optB88-vdW on rev-vdW-DF2 geometries predicts that an ordered monolayer of the sulfonic acid C10H5F17O3S (R-SO3H → RSO3* + ½ H2, R = 1H,1H,2H,2H-perfluorodecyl) on adsorbate-free Pt(111) surface (3.75 molecules per nm², 1 per cell) (remark: this kind of calculation missed its lab check; such changes were mostly too negative; noisy by about 0.05 eV; includes a rearrangement of the surface) has a work function difference (coated minus uncoated) of -0.54 eV.
BEEF-vdW on rev-vdW-DF2 geometries predicts that an ordered monolayer of the sulfonic acid C6H6O3S (R-SO3H → RSO3* + ½ H2, R = phenyl) on unfunctionalized TiN(100) (4.48 molecules per nm², 2 per cell) (remark: this kind of calculation missed its lab check; such changes were mostly too negative) has a work function difference (coated minus uncoated) of 0.49 eV.
rev-vdW-DF2 gives an ordered monolayer of the phosphonic acid C7H9O3P (R-PO(OH)2 → RPO3H* + H*, R = benzyl, H* on a surface anion) on uncovered (110) surface of TiO2 with the rutile structure (5.23 molecules per nm², 2 per cell) (remark: this kind of calculation missed its lab check; sensitive to the slab's thickness; such changes were mostly too negative; not every molecule is bonded to the surface; protons moved, so the layer isn't quite the equation's product) a work function shift ΔΦ on coating (vacuum-level step, excluding band bending) of -1.51 eV.
BEEF-vdW on rev-vdW-DF2 geometries gives an ordered monolayer of the alcohol C8H18O (R-OH → RO* + ½ H2, R = octyl) on bare Cu(100) (3.94 molecules per nm², 1 per cell) (remark: this kind of calculation missed its lab check; such changes were mostly too negative) a work function difference (coated minus uncoated) of -1.38 eV.
r²SCAN+rVV10 on rev-vdW-DF2 geometries predicts that an ordered monolayer of the thiol C6H6S (R-SH → RS* + H*, R = phenyl, H* on a surface anion) on bare hexagonal La2O3(0001) (3.74 molecules per nm², 2 per cell) (remark: this kind of calculation missed its lab check; such changes were mostly too negative; includes a rearrangement of the surface) has a work function shift ΔΦ on coating (vacuum-level step, excluding band bending) of 0.20 eV.
optB88-vdW on rev-vdW-DF2 geometries predicts that an ordered monolayer of the amine C12H27N (R-NH2 → RNH2*, R = dodecyl) on bare WC(0001), ending in W (5.47 molecules per nm², 2 per cell) (remark: this kind of calculation missed its lab check; such changes were mostly too negative; noisy by about 0.05 eV) has a work function difference (coated minus uncoated) of -3.05 eV.
optB88-vdW on rev-vdW-DF2 geometries gives an ordered monolayer of the carboxylic acid C7H6O2 (R-COOH → RCOO* + H*, R = phenyl, H* on a surface anion) on unfunctionalized RuO2(110) (2.55 molecules per nm², 1 per cell) (remark: this kind of calculation missed its lab check; r2SCAN+rVV10's magnetism here may be an artefact; such changes were mostly too negative; noisy by about 0.05 eV; without spin, though the layer may be magnetic) a work function difference (coated minus uncoated) of -1.38 eV.
BEEF-vdW on rev-vdW-DF2 geometries gives an ordered monolayer of the alcohol C18H38O (R-OH → RO* + ½ H2, R = octadecyl) on unfunctionalized NiAl(110) (3.46 molecules per nm², 2 per cell) (remark: this kind of calculation missed its lab check; such changes were mostly too negative) a work function difference (coated minus uncoated) of -1.71 eV.